r2SCAN meta-GGA run on In4AlN2P3 (R3m) (remark: without LO-TO splitting) finished: top zone-centre optical mode = 698 cm⁻¹